Crystal	Theory	Remark	Dissociation energy (T = 0 K) [eV]
Br atom loss from gas-phase SnFBr3⁻ to give SnFBr2⁻	ωB97M-V//ωB97X-D3(BJ)	not checked against measurements	1.48
dissociation of Mo(C2H4)(CO)3⁺ into Mo(C2H4)(CO)2 and CO⁺ in the gas phase	ωB97M-V//ωB97X-D3(BJ)	not checked against measurements; far from the other functionals	8.71